hydroxylated α-cristobalite SiO2(101) surface (4.9 ≡Si–OH per nm²) with HF added at 2.5 per nm², one impact of a neutral 50 eV Ar atom, incident along the normal, aimed at a point 0.1 Å from the highest Si atom, on a line that passes 0.65 Å from F 0.4 Å above the top and 0.10 Å from Si 1.1 Å below the top, slab at 0 K by r²SCAN molecular dynamics (remark: one trajectory, not a mean) → Ar projectile depth at deepest penetration (from the topmost host atom, positive downward) 0.12 Å, nearest approach of the impinging particle to any fluorine atom 1.42 Å, nearest approach of the impinging particle to any hydrogen atom 2.24 Å, nearest approach of the impinging particle to any oxygen atom 1.78 Å, nearest approach of the impinging particle to any silicon atom 1.84 Å
Cl/Si(100) at a coverage of 10.2 atoms/nm² (starting from the clean p(2×2) buckled-dimer surface), one impact of a neutral 15 eV Ar atom, incident along the normal, aimed at a point 0.1 Å from the highest Si atom, on a line that passes 1.85 Å from Cl 1.0 Å above the top and 0.10 Å from Si at the top, slab at 0 K by r²SCAN molecular dynamics (remark: one trajectory, not a mean) → Ar projectile depth at deepest penetration (from the topmost host atom, positive downward) -1.57 Å, nearest approach of the impinging particle to any chlorine atom 2.25 Å, nearest approach of the impinging particle to any silicon atom 1.79 Å, maximum recoil energy E_r,max of Si slab atoms 2.49 eV, maximum recoil energy E_r,max of Cl slab atoms 2.27 eV
adsorbate-free Mo(110), one impact of a neutral 35 eV Ar atom, incident along the normal, aimed at a point 0.1 Å from the middle of the widest gap between the top atoms, on a line that passes 1.56 Å from Mo at the top and 1.72 Å from Mo at the top, slab at 0 K by r²SCAN molecular dynamics (remark: one trajectory, not a mean) → Ar projectile depth at deepest penetration (from the topmost host atom, positive downward) 0.66 Å, nearest approach of the impinging particle to any molybdenum atom 1.69 Å, maximum recoil energy E_r,max of Mo slab atoms 7.18 eV